We ran r²SCAN on amorphous TaB₂ with one Ta atom replaced by Au (mean value over the sites sampled) (remark: not checked against measurements; a learned potential made the glass; some hops end in hardly any well; sites were chosen for an easy hop of the host's atom) and found that its vacancy-mediated migration barrier into an adjacent Ta vacancy is 0.36 eV.